DFT results

When Hf(OiPr)4 adsorbed on bare Co(0001) (coverage 0.68 per nm², intact) is calculated with r2SCAN+rVV10, the net Bader charge on the adsorbate is -0.15 e, the work function change on adsorption is -1.34 eV and the magnitude of the adsorbate's Hirshfeld spin moment is 0.10 μB.
When SiH(NMe2)3 adsorbed on α-cristobalite SiO2(101) with 2.4 OSiMe3 and 2.4 OH per nm² (coverage 0.61 per nm², intact) is calculated with r2SCAN+rVV10 (remark: distant slab atoms move, so it may depend on the cell's size; one of several forms of this termination), the net Bader charge on the adsorbate is 0.07 e and the vacuum level shift on adsorption is -0.24 eV.